formula  case  functional  remark  pressure coefficient of the energy separation from the VBM up to the (0/-1) level [meV/GPa]  ∂(E_CBM − ε(0/-1))/∂P [meV/GPa]
α-quartz SiO2  cadmium dopant on a silicon site, in its lowest form at each charge  HSEsol  a doubtful state; depends on the cell's size; not checked against measurements  181  -77